amorphous phase of In-Ga-Zn-O with 1:3:2 cation stoichiometry, O atom (bonded to 2 In and 1 Ga at 1.84 to 2.16 Å), pristine, quenched model 3 | r2SCAN with semicore states (remark: such values missed their lab check; a learned potential made the glass) | nuclear quadrupole coupling constant C_Q of ¹⁷O: 5.40 MHz
alpha-alumina (R-3c), H–N complex (H_i–N_O), net charge 0 e | r2SCAN meta-GGA (remark: such values missed their lab check) | initial-state O 1s core-level binding energy shift relative to the pristine crystal for an atom 2.3 Å from the defect center: 0.10 eV | initial-state O 1s core-level binding energy shift relative to the pristine crystal for an atom 2.4 Å from the defect center: -0.03 eV | initial-state O 1s core-level binding-energy shift relative to the perfect crystal, averaged over 2 atoms 2.5 Å from the defect center: -0.03 eV | initial-state O 1s core-level binding-energy shift relative to the perfect crystal, averaged over 2 atoms 2.6 Å from the defect center: -0.08 eV | initial-state O 1s core-level binding-energy shift relative to the perfect crystal, averaged over 2 atoms 2.9 Å from the defect center: -0.05 eV | initial-state O 1s core-level binding energy shift relative to the pristine crystal for an atom 3.8 Å from the defect center: 0.09 eV
amorphous ternary oxide containing indium and zinc in a mole ratio of 1 to 2, O atom (neighbours Zn at 2.08 Å (which has 5 O), Zn at 2.09 Å (4 O), In at 2.12 Å (5 O), In at 2.12 Å (6 O); 2.42 Å from the defect) at interstitial H (charge 0; as H on metal; nearest metals Zn at 1.8 Å, Zn at 1.8 Å, Zn at 1.9 Å, Zn at 2.8 Å and In at 3.2 Å) | HSE06 on r2SCAN geometries (remark: a learned potential made the glass; this form is never the stable one in HSE06) | isotropic ¹⁷O hyperfine constant a_iso: -29.6 MHz | ¹⁷O hyperfine coupling Axx (smallest-magnitude principal value): -13.6 MHz | intermediate-magnitude principal value of the ¹⁷O hyperfine tensor: -13.7 MHz | largest-magnitude principal value of the ¹⁷O hyperfine tensor: -61.4 MHz
dissociative ionization of gas-phase GeFCl by electron impact to give GeF⁺ + Cl + 2e⁻ | PBE0-D3(BJ)//ωB97X-D3(BJ) (remark: not checked against measurements) | thermodynamic threshold (T = 0 K): 11.79 eV
wz-GaN:Mg,Si with 8.33% Mg and 8.33% Si as percentages of all cation sites, (0001) layer biaxially strained by 0%, one quasi-random Ga40Mg4Si4N48 structure, one polar domain | DFT (PBEsol) (remark: not checked against measurements) | stress-form piezoelectric constant (e33): 0.78 C/m2 | stress-form piezoelectric constant (e31): -0.44 C/m2 | stress-form piezoelectric constant (e15): -0.30 C/m2 | e31,f piezoelectric coefficient of a substrate-clamped film: -0.65 C/m2
wurtzite GaN with La on 16.7% of the cation sites, (0001) film at 0% biaxial strain, one quasi-random Ga40La8N48 cell, single domain | r2SCAN meta-GGA (remark: the same calculation in r2SCAN+rVV10 missed its lab check) | d33,f along the film normal: 2.98 pm/V
one added water molecule (whole or as two hydroxyls) in amorphous In-Ga oxide (In:Ga = 3:1), mean over sites beside voids | r2SCAN meta-GGA (remark: a learned potential made the glass; not checked against measurements, and a related check on crystals missed) | energy change on splitting the molecule into two hydroxyl groups: -0.64 eV
formation of rearranged Hf(SH)3⁻ and neutral SH by DEA to gaseous Hf(SH)4 | B2GP-PLYP-D3(BJ)//ωB97X-D3(BJ) (remark: not checked against measurements) | thermodynamic threshold (T = 0 K): 0.61 eV
the gas-phase dissociative electron attachment e⁻ + AlH(vinyl) → AlH + C2H3⁻ | B2GP-PLYP-D3(BJ)//ωB97X-D3(BJ) (remark: not checked against measurements) | thermodynamic threshold (T = 0 K): 1.78 eV
wurtzite-type Al0.67Sc0.33N with boron substituted on 16.7% of the cation sites, (0001) film, 0% epitaxial strain, one Al24Sc16B8N48 SQS supercell | r2SCAN+rVV10 (remark: this method missed its lab check) | thickness-mode electromechanical coupling coefficient kt²: 17.2 %
substitutional molybdenum on an tungsten site in a-W4N, arithmetic mean over sites | PBEsol on r2SCAN geometries (remark: not checked against measurements; a learned potential made the glass) | ΔE_sub, reference: bulk Mo, bulk W: -0.11 eV
pristine TiN(100), bis(ethylcyclopentadienyl)ruthenium adsorbed on a full inhibitor layer of butylamine (bound by BuNH2 → C4H10N* + ½ H2; 5.6 per nm²), less one molecule per cell,, 1.78 nm² periodic slab model | transition-state theory on r2SCAN+rVV10 (remark: not checked against measurements; with estimated vibrations) | molecular desorption activation energy from the local Arrhenius slope at 250 °C: 0.78 eV | log10 A (s⁻¹), molecular desorption, 250 °C: 18.2 | log10[k_des,mol (s⁻¹)] at 150 °C: 8.9 | log10[k_des,mol (s⁻¹)] at 250 °C: 10.7 | log10[k_des,mol (s⁻¹)] at 350 °C: 11.9
free-standing ZrO2 slab (parent phase: tetragonal P42/nmc, orientation: (112), cation layers: 8), indexed with a = 3.6 Å, b = 3.6 Å, c = 5.2 Å, coverage of 3 H2O per 37 Å² on each surface | r2SCAN+rVV10 (remark: this method missed its lab check; it may have no barrier to the lower form; only metastable) | surface energy γ (mean of both faces, relative to the crystal and free H2O at 0 K): -0.18 J m⁻² | mean H2O uptake energy per molecule, relative to the adsorbate-free film (negative if downhill): -1.634 eV
amorphous phase of In-Ga-Zn-O with 10:1:1 cation stoichiometry, O atom (bonded to 2 In and 2 Zn; 3.55 Å from the defect) at interstitial H (charge +1; as a hydroxyl; nearest metals In at 2.5 Å, In at 2.6 Å, Zn at 2.8 Å, In at 3.1 Å and Ga at 3.3 Å) | r2SCAN meta-GGA (remark: not checked against measurements; a learned potential made the glass; without the cell's charged background, about 0.2 eV higher per unit of positive charge; with the core hole its sign may differ) | O 1s binding energy shift in the initial-state approximation, relative to the O mean in the pristine film: 0.12 eV | initial-state O 1s core-level binding energy shift relative to the same atom in the defect-free structure: 0.36 eV
Si(100)-(2×1):H with one H per dimer atom, reaction Si-H* + TiI4 → Si-TiI3* + HI, in-plane cell area 1.18 nm², pressure of the gas 10 Pa | transition-state theory on HSE06-D3(BJ)//r2SCAN+rVV10 (remark: r2SCAN+rVV10 missed its lab check on sticking probabilities; with estimated vibrations) | log10 of the site-normalised net rate (s⁻¹) at 150 °C, parallel reactions not considered: -9.0 | log10 of the site-normalised net rate (s⁻¹) at 250 °C, parallel reactions not considered: -7.6 | log10 of the site-normalised net rate (s⁻¹) at 350 °C, parallel reactions not considered: -6.6 | log10 of the site-normalised net rate (s⁻¹) at 450 °C, parallel reactions not considered: -5.8
amorphous phase of In-Ga-Zn-O with 2:3:1 cation stoichiometry, Ga atom (bonded to 5 O at 1.85 to 1.97 Å), pristine, quenched model 2 | LAK on r2SCAN geometries (remark: such values missed their lab check; a learned potential made the glass; the sign means little, as η is near 1) | ⁷¹Ga C_Q: 8.7 MHz
tetragonal (P42/nmc) Hf0.5Zr0.5O2 with Si on 3.12% of the cation sites, stress-free, one quasi-random Zr16Hf15SiO64 cell | HSE06 hybrid DFT (remark: the same calculation in r2SCAN+rVV10 missed its lab check; the tetragonal cell is distorted, and is tetragonal only on average; functionals disagree widely) | direction-averaged clamped-strain static permittivity: 30.3 | minimum principal value of the static relative permittivity tensor at fixed strain: 18.6 | intermediate principal static dielectric constant at constant strain: 33.4 | maximum principal value of the clamped static dielectric tensor (constant strain): 38.8
*AlH(CH3) → *Al(CH3) + *H on the Al/Ir-terminated IrAl(110) facet | optB88-vdW//rev-vdW-DF2 (remark: the same calculation in rev-vdW-DF2 missed its lab check; a bond is so stretched that an adsorbate may be little more than its pieces) | intrinsic activation energy of the surface step, from the adsorbed reactant: 0.18 eV
gas-phase reaction GeBr → Ge + Br | PBE0-D3(BJ) | Ge-Br bond length to the leaving ligand in the reactant: 2.321 Å | total Wiberg-Mayer bond order to the leaving ligand: 1.23 | relaxed force constant (1/compliance constant) of the scissile bond: 193 N/m | q_Bader(LG), reactant (LG = leaving group): -0.50 e | ΔE_elec for dissociation into unrelaxed fragments: 357 kJ/mol
Ga2O3 in the amorphous state, O atom (bonded to 3 Ga; 3.73 Å from the defect) at interstitial H (charge -1; as a hydroxyl; nearest metals Ga at 2.6 Å, Ga at 2.6 Å, Ga at 2.8 Å, Ga at 2.9 Å and Ga at 3.1 Å) | r2SCAN meta-GGA (remark: such values missed their lab check; a learned potential made the glass; metals trap two of the electrons, and in HSE06 such forms are almost never as stable as charge +1; includes a lasting rearrangement of the glass) | nuclear quadrupole coupling constant C_Q of ¹⁷O: 5.57 MHz | asymmetry parameter η of the electric field gradient tensor: 0.23
Hf0.5Zr0.5O2 (polar orthorhombic, No. 29) doped with In and Ta on 3.12% and 3.12% of the cation sites respectively, fully relaxed, single Hf15Zr15InTaO64 SQS | DFT (PBEsol) (remark: not checked against measurements) | isotropic aggregate bulk modulus, (KV + KR)/2: 210 GPa | G_VRH: 107 GPa
bare Cu(111), reaction [C6H4N3]* + Ru(EtCp)2 → EtCp* + [C6H4N3]Ru(EtCp)* (Ru(EtCp)2 = bis(ethylcyclopentadienyl)ruthenium) at a full inhibitor layer of benzotriazole (bound by benzotriazole → C6H4N3* + ½ H2; 4.7 per nm²), 1.48 nm² cell, gas at 10 Pa | transition-state theory on r2SCAN+rVV10 (remark: not checked against measurements; a surface atom is drawn up, over an unknown barrier; from a constrained structure, not a true saddle; with estimated vibrations) | log10 of the frequency factor for reaction of the adsorbed molecule in s⁻¹ at 250 °C: 13.9 | base-10 logarithm of the unimolecular rate constant from the adsorbed state in s⁻¹ at 250 °C: -47.0
gaseous CHF2CF2CH2F, name: 1,1,2,2,3-pentafluoropropane | binary-encounter-Bethe (BEB) theory on Hartree-Fock orbitals with an ωB97M-V threshold (remark: not checked against measurements; its ionization threshold is unsure) | 200 eV total electron ionisation (EI) cross-section: 9.08 Å² | 500 eV total electron ionisation (EI) cross-section: 6.04 Å² | 1000 eV total electron ionisation (EI) cross-section: 3.86 Å²
an O vacancy in amorphous In-Ga-Zn oxide (In:Ga:Zn = 5:1:3) | HSE06 hybrid DFT (remark: a learned potential made the glass; not checked against measurements; the RPA puts such levels lower in energy; some of its traps are shallow in r2SCAN, and may ionise in a larger cell) | standard deviation over samples of the +2/0 occupancy level, each charge at its most stable site: 0.11 eV